DFT-PBEsol predicts that the band of the bend of SiH bonded to Ge and two Si (2 modes per cell) at the reacting site before the step Cl* + H* → HCl(g) (at two bonded surface atoms (Si-Cl and Ge-H)) on otherwise H-covered Si(110) (1.3 nm² cell) has an intensity-weighted band centre (harmonic) of 591 cm⁻¹.

DFT-PBEsol predicts that the band of the bend of SiH bonded to two Cl and O (the lower in wavenumber of 2 such; one mode per cell) at the reacting site before the step O-SiHCl2* + H2O → O-SiHCl(OH)* + HCl (earlier: SiHCl3 binds at O-H and loses Cl as HCl) on a-SiO2 (4.1 OH/nm²) (in-plane cell area of 1.5 nm²) (remark: such values missed their lab check in r2SCAN+rVV10; one small patch, and a learned potential made the glass) has a vibrational frequency in the harmonic approximation of 762 cm⁻¹.